DFT results

We ran DFT (r2SCAN) on a Si vacancy near the interface of SiO2 on 4H-SiC(1-100) (2.8 Å into the 4H-SiC from interface 1, at a site bonded to 4 C) (remark: one site in one model; the defect moves or rebonds away from this site; the same calculation in HSE06 missed its lab check) and found that its (+2/+1) charge transition level above the VBM of 4H-SiC is 0.78 eV and its (+1/-1) charge transition level above the VBM of 4H-SiC is 1.37 eV.